| Compound | Symmetry | Case | Theory | Remark | Result |
|---|---|---|---|---|---|
| polar orthorhombic hafnium oxide | Pca21, No. 29 | N dopant on an O site (N_O), O sublattice position coordinated by 3 Hf atoms, mean separation 2.10 Å, total spin magnetization 0 μB (charge state +1), 1 μB (charge state 0) | r2SCAN | this method missed its lab check | transition level above valence band (+1/0) 0.81 eV; transition level below conduction band (+1/0) 4.13 eV |
| AlGaSb2 | P-4m2, No. 115 | Pb dopant on an Al site (Pb_Al), chemically ordered alloy | DD-RSH-CAM | spin-orbit coupling matters here, and is left out; this method missed its lab check | transition level above valence band (+1/0) 1.00 eV; transition level below conduction band (+1/0) 0.16 eV |
| 4H-silicon carbide | P63mc, No. 186 | Al–vacancy defect pair (Al_Si–V_C), most favourable atomic arrangement for each defect charge | HSE06 | the spin is unsure; not checked against measurements | transition level above valence band (0/-1) 2.43 eV; pressure coefficient of the transition level's height above the valence band (0/-1) -4 meV/GPa; pressure coefficient of the transition level's depth below the conduction band (0/-1) 6 meV/GPa |
| alpha-alumina | R-3c, No. 167 | Mg–Zr defect pair (Mg_Al–Zr_Al), most favourable atomic arrangement for each defect charge | DD-r²SCAN | not checked against measurements | transition level above valence band (0/-1) 7.65 eV; pressure coefficient of the transition level's height above the valence band (0/-1) 15 meV/GPa; pressure coefficient of the transition level's depth below the conduction band (0/-1) 35 meV/GPa |
| extra Tl atom in amorphous fluorosilicate glass (SiOF) with 7% F | - | averaged over the lowest-energy site in each cell | PBEsol on r²SCAN geometries | not checked against measurements; the glass is a bond-switching model; a charge between them is left out, as it didn't stay on the guest; inside a band | transition level above valence band (+3/+1) -1.77 eV |
| single interstitial Mo atom in a-SrTiO3 | - | averaged over the lowest-energy site in each cell | DD-PBE0 on r²SCAN geometries | not checked against measurements; a learned potential made the glass; an electronic state is unsure | transition level above valence band (+1/0) 4.16 eV |
| Bi3SbTe6 | R-3m | F on Te's site, an ordered alloy, on the 3a site with 6 Bi neighbours at a mean 3.26 Å | DD-RSH-CAM | spin-orbit coupling matters here, and is left out; a charge may not be stable; this method missed its lab check | transition level above valence band (+1/-1) 0.48 eV; transition level below conduction band (+1/-1) 0.08 eV |
| tungstenite (tungsten disulfide) | P63/mmc, No. 194 | C dopant on a S site (C_S), spin magnetic moments of 0 and 1 μB in charge states 0 and -1, respectively | DD-r²SCAN | - | transition level above valence band (0/-1) 0.49 eV; transition level below conduction band (0/-1) 1.02 eV |
| alpha-quartz SiO2 | P3221 | B on Si's site next to P on Si's site, net spin 1 μB at charge -1 and 0 μB at charge -2, in a metastable form at charge -2 | r2SCAN | one charge is never the lowest (negative U); the pair isn't bound at some charges; this method missed its lab check | transition level above valence band (-1/-2) 5.52 eV; transition level below conduction band (-1/-2) 1.09 eV |
| single interstitial Zn atom in a-Na2Si2O5 | - | averaged over the lowest-energy site in each cell | DD-PBE0 on r²SCAN geometries | not checked against measurements; a learned potential made the glass | transition level above valence band (+2/0) 5.36 eV |
| hexagonal La2O3 | P-3m1 | Co on La's site | r²SCAN with HSE06 band edges | less sure for a partly filled d or f shell; r2SCAN misplaces the host's 4f levels; a charge may not be stable; an unsure finite-size correction; the host's gap may be too narrow; this method missed its lab check | transition level above valence band (-3/-4) 5.10 eV; transition level below conduction band (-3/-4) 0.19 eV |
| HfZrO4 | Pc | Y on Zr's site, net spin 1 μB at charge 0 and 0 μB at charge -1 | DD-r²SCAN | the same atoms are lower as another defect; the host itself traps this carrier about as well | transition level above valence band (0/-1) 0.98 eV; transition level below conduction band (0/-1) 5.35 eV |
| baddeleyite (zirconia) | - | interstitial C atom (C_i), net magnetization 1 μB (q = -3), 0 μB (q = -4), metastable geometry for q = -3 | HISS | one charge is never the lowest (negative U); the same atoms are lower as another defect; this method missed its lab check | transition level above valence band (-3/-4) 4.17 eV; transition level below conduction band (-3/-4) 1.97 eV |
| interstitial O in amorphous In-Zn oxide (In:Zn = 5:1) | - | at a site where it rests at charge 0 as a peroxide ion, with O bonded to Zn at 1.95 Å, In at 2.36 Å, and O bonded to Zn at 2.12 Å, In at 2.15 Å | r2SCAN | a learned potential made the glass; not checked against measurements, and a related check on crystals missed; one site in one model; includes a lasting rearrangement of the glass | transition level above valence band (0/-2) 0.50 eV |
| an extra Ni atom in amorphous SiBCN with 8% H | - | mean over cells' lowest sites | r2SCAN | not checked against measurements; the glass is a bond-switching model; the guest binds to a flaw of the glass in some cells; charge or spin leaves the guest in some cells; an electronic state is unsure | transition level above valence band (+2/+1) 0.85 eV |
| MgO | Fm-3m | Ti on Mg's site next to a vacancy of Mg, in its lowest form at each charge | HSE06 | not checked against measurements | transition level above valence band (-1/-2) 5.83 eV; pressure coefficient of the transition level's height above the valence band (-1/-2) 30 meV/GPa; pressure coefficient of the transition level's depth below the conduction band (-1/-2) 34 meV/GPa |
| Mg3CdTe4 | P-43m | O on Te's site, an ordered alloy | G₀W₀@r²SCAN + r²SCAN+rVV10 relaxation energies | spin-orbit coupling matters here, and is left out; may be too deep; a charge may not be stable; the host's gap may be too narrow; not converged with the cell's size; not checked against measurements | transition level above valence band (0/-1) 2.99 eV |
| zinc-blende AlAs | F-43m | vanadium (V, which isn't a vacancy) on Al's site, net spin 2 μB at charge 0 and 3 μB at charge -1 | HSE06 | - | transition level above valence band (0/-1) 1.65 eV; transition level below conduction band (0/-1) 0.43 eV |
| InGaZnO4 | P2/m | W on In's site next to a vacancy of Zn, with its cations ordered, on the In site with 6 O neighbours at a mean 2.19 Å, net spin 1 μB at charge +2 and 0 μB at charge +1 | HISS | this method missed its lab check | transition level above valence band (+2/+1) 0.97 eV; transition level below conduction band (+2/+1) 3.07 eV |
| Re on Sn's site in free-standing monolayer 1T-SnS2 | - | - | HSE06 | such values missed their lab check | transition level above valence band (+1/0) 0.34 eV; transition level below conduction band (+1/0) 2.19 eV; transition level relative to the vacuum level (+1/0) -7.11 eV; transition level above valence band (0/-1) 2.05 eV; transition level below conduction band (0/-1) 0.48 eV; transition level relative to the vacuum level (0/-1) -5.40 eV |
| 2H-molybdenum disulfide | P63/mmc, No. 194 | S vacancy (V_S), spin magnetic moments of 0 and 1 μB in charge states 0 and -1, respectively | r2SCAN | may be a broken-symmetry spin state; this method missed its lab check | transition level above valence band (0/-1) 0.63 eV; transition level below conduction band (0/-1) 0.36 eV |
| cubic yttrium oxide | Ia-3, No. 206 | N–Si defect pair (N_O–Si_Y), most favourable atomic arrangement for each defect charge | HSE06 | its two charges lie on unlike sites or axes; not checked against measurements | transition level above valence band (0/-2) 4.91 eV; pressure coefficient of the transition level's height above the valence band (0/-2) 48 meV/GPa; pressure coefficient of the transition level's depth below the conduction band (0/-2) -19 meV/GPa |
| Cl adatom defect in free-standing monolayer SnO | - | - | r²SCAN+rVV10 | such values missed their lab check | transition level above valence band (+1/-1) 1.24 eV; transition level below conduction band (+1/-1) 2.18 eV; transition level relative to the vacuum level (+1/-1) -4.61 eV |
| diamond cubic silicon | - | Bi–Si defect pair (Bi_Si–Si_i), spin magnetic moments of 1 and 0 μB in charge states 0 and -1, respectively | r2SCAN | it has rearranged away from the named sites; this method missed its lab check | transition level above valence band (0/-1) 0.66 eV; transition level below conduction band (0/-1) 0.12 eV |
| cubic BAs | F-43m | Sb on B's site, in its lowest form at each charge | r2SCAN | not checked against measurements | transition level above valence band (+1/0) 1.01 eV; pressure coefficient of the transition level's height above the valence band (+1/0) -3 meV/GPa; pressure coefficient of the transition level's depth below the conduction band (+1/0) -4 meV/GPa |
| BN | F-43m | interstitial N, net spin 1 μB at charge 0 and 0 μB at charge -1 | HSE06 | - | transition level above valence band (0/-1) 3.33 eV; transition level below conduction band (0/-1) 2.46 eV |
| zircon-type ZrSiO4 | - | interstitial Au atom (Au_i) | HSE06 | a lower state may be missing; spin-orbit coupling matters here, and is left out; the carriers may be the host's own; less sure for a partly filled d or f shell; the host's gap may be too narrow; this method missed its lab check | transition level above valence band (+3/+2) 1.24 eV; transition level below conduction band (+3/+2) 5.21 eV; transition level above valence band (+2/+1) 1.65 eV; transition level below conduction band (+2/+1) 4.81 eV |
| wurtzite beryllium oxide | P63mc, No. 186 | Na dopant on a Be site (Na_Be) | HSE06 | a lower state may be missing; the host's gap may be too narrow; not checked against measurements | transition level above valence band (+1/0) 0.64 eV; transition level below conduction band (+1/0) 8.92 eV; transition level above valence band (0/-1) 1.10 eV; transition level below conduction band (0/-1) 8.47 eV |
| monoclinic gallium oxide | - | Zr–O defect pair (Zr_Ga–O_i), most favourable atomic arrangement for each defect charge | HSE06 | the pair may not be bound; not checked against measurements | transition level above valence band (+2/+1) 0.88 eV; pressure coefficient of the transition level's height above the valence band (+2/+1) -5 meV/GPa; pressure coefficient of the transition level's depth below the conduction band (+2/+1) 52 meV/GPa |
| diamond-cubic germanium | Fd-3m, No. 227 | S–vacancy defect pair (S_Ge–V_Ge), spin magnetic moments of 0 and 1 μB in charge states 0 and -1, respectively | HSE06 | the spin is unsure; depends on the cell's size | transition level above valence band (0/-1) 0.27 eV; transition level below conduction band (0/-1) 0.52 eV |
| paratellurite (TeO2) | - | Au incorporated on the Te sublattice | HSE06 | spin-orbit coupling matters here, and is left out; less sure for a partly filled d or f shell; the host's gap may be too narrow | transition level above valence band (+1/-1) 1.00 eV; transition level below conduction band (+1/-1) 3.19 eV; transition level above valence band (-1/-2) 2.15 eV; transition level below conduction band (-1/-2) 2.05 eV; transition level above valence band (-2/-3) 2.49 eV; transition level below conduction band (-2/-3) 1.70 eV |
| Al7BN8 | Cm, No. 8 | interstitial Co atom (Co_i), chemically ordered alloy | HSE06 | a lower state may be missing; less sure for a partly filled d or f shell; a charge may not be stable; the host's gap may be too narrow; this method missed its lab check | transition level above valence band (+3/+2) 0.26 eV; transition level below conduction band (+3/+2) 4.79 eV |